With r2SCAN-D4//ωB97X-D3(BJ), we obtain for gaseous Ru(CO)(tBu-dad)⁻ (doublet, anion of: carbonyl(1,4-di-tert-butyl-1,4-diazabutadiene)ruthenium) an electronic energy difference E(quartet) − E(doublet) of 0.12 eV. With ωB97M-V//ωB97X-D3(BJ), we obtain for gaseous Mn(SiH3)(CO)4⁺ (doublet, rearranged, cation of: tetracarbonyl(silyl)manganese) an electronic energy difference E(quartet) − E(doublet) of 0.43 eV. With B2GP-PLYP-D3(BJ)//ωB97X-D3(BJ), we obtain for gaseous CoH(cod)⁻ (doublet, anion of: (1,5-cyclooctadiene)hydridocobalt) an electronic energy difference E(quartet) − E(doublet) of 0.19 eV. With ωB97M-V//ωB97X-D3(BJ), we obtain for gaseous Co(OAc)3⁺ (doublet, cation of: tris(acetato)cobalt) an electronic energy difference E(quartet) − E(doublet) of 0.51 eV. With B2GP-PLYP-D3(BJ)//ωB97X-D3(BJ), we obtain for gaseous Cr(C2Me2)(CO)4⁺ (doublet, cation of: (2-butyne)tetracarbonylchromium) an electronic energy difference E(quartet) − E(doublet) of 1.05 eV.